{"formula": "IrRh3Ge4", "sg": "Pm, no. 6", "case": "Ge(Ir) (q = 0) defect, cell size N_atoms = 32", "xc": "vdW-DF-cx", "average DOS within approximately ±0.4 eV of the Fermi level [states/eV per atom]": 0.331}
{"formula": "PdHf2", "sg": "Fd-3m, no. 227", "case": "V(Pd) (q = 0) defect, cell size N_atoms = 24", "xc": "optB86b-vdW", "average DOS within approximately ±0.4 eV of the Fermi level [states/eV per atom]": 1.153}
{"formula": "Fe8S4TeSe3", "sg": "I4mm", "xc": "r2SCAN-L", "average DOS within approximately ±0.4 eV of the Fermi level [states/eV per atom]": 0.709}
{"formula": "AlNiRuTi", "sg": "F-43m, no. 216", "case": "Al(Ni) (q = 0) defect, cell size N_atoms = 32", "xc": "vdW-DF-cx", "average DOS within approximately ±0.4 eV of the Fermi level [states/eV per atom]": 0.672}
{"formula": "Ga3La", "sg": "C2/m, no. 12", "case": "Al(Ga) defect (site 3 of 3), 1/24 substitution", "xc": "HSE06", "average DOS within approximately ±0.4 eV of the Fermi level [states/eV per atom]": 0.206}
{"formula": "CrNb5CN5", "sg": "Pm, no. 6", "xc": "r2SCAN", "remark": "not the ground state", "average DOS within approximately ±0.4 eV of the Fermi level [states/eV per atom]": 0.371, "spin polarization near the Fermi level [%]": 6.43, "largest local spin magnetic moment μ_spin [μ_B]": 2.750}
{"formula": "Y8Sb3Te4", "sg": "C2/m, no. 12", "case": "Bi(Sb) defect (site 1 of 2), 1/6 substitution", "xc": "HSE06", "average DOS within approximately ±0.4 eV of the Fermi level [states/eV per atom]": 0.403}
{"formula": "La3Cu3Al", "sg": "P21/m", "case": "neutral Cu vacancy (9-fold site), 28-atom cell", "xc": "r2SCAN", "average DOS within approximately ±0.4 eV of the Fermi level [states/eV per atom]": 0.865}
{"formula": "ordered Hf0.5Zr0.5Zn2", "sg": "F-43m, no. 216", "case": "Al(Zn) defect, 1/16 substitution", "xc": "r2SCAN", "average DOS within approximately ±0.4 eV of the Fermi level [states/eV per atom]": 0.894}
{"formula": "ZnAgPd2", "sg": "P4/mmm, no. 123", "xc": "LDA (VWN)", "average DOS within approximately ±0.4 eV of the Fermi level [states/eV per atom]": 0.258}
{"formula": "Ir2CaBaN2", "sg": "P-4m2, no. 115", "case": "Na(Ca) defect, 1/4 substitution", "xc": "SCAN+rVV10", "remark": "doubtful", "average DOS within approximately ±0.4 eV of the Fermi level [states/eV per atom]": 0.416}
{"formula": "Mn4BrClI10", "sg": "Imm2, no. 44", "xc": "r2SCAN+rVV10", "average DOS within approximately ±0.4 eV of the Fermi level [states/eV per atom]": 0.658, "spin polarization near the Fermi level [%]": 79.05, "largest local spin magnetic moment μ_spin [μ_B]": 4.061}